When the Ti(Hf)-S(O) associate in monoclinic HfO2 [P2_1/c] (charge +1, spin 1/2, on the O site with 3 Hf at a mean 2.08 Å, about C1 symmetry, nucleus: Hf with 6 O at 2.07 to 2.19 Å and 1 S at 2.49 Å, 2.49 Å from the atom with the most spin) is calculated with hybrid DFT (HSE06) (remark: this charge is never the stable one; the isotropic part lacks core polarization), the principal ¹⁷⁷Hf hyperfine value (smallest in size) is -10.8 MHz, the principal ¹⁷⁷Hf hyperfine value (middle in size) is -11.4 MHz and the principal ¹⁷⁷Hf hyperfine value (largest in size) is -13.2 MHz.